DFT results

DFT (r2SCAN) predicts that orthorhombic Fe6BC (Pmc2_1, #26) has a principal component of the electric field gradient at the boron site of 0.40 ×10²¹ V/m², a (Vxx − Vyy)/Vzz at the B site of 0.90, an unsigned quadrupole coupling constant (QCC) of B of 0.395 MHz, a highest B NQR frequency of 0.223 MHz, a principal component of the electric field gradient at the carbon site of -0.80 ×10²¹ V/m² and a (Vxx − Vyy)/Vzz at the C site of 0.57.
r2SCAN+rVV10 predicts that monoclinic TiTeSe4 (C2/m, #12) has an elastic modulus c44 of 41.3 GPa, an elastic modulus c55 of 11.4 GPa, an elastic modulus c66 of 5.4 GPa, an elastic modulus c15 of -0.3 GPa, an elastic modulus c25 of -2.0 GPa and an elastic modulus c35 of -14.7 GPa.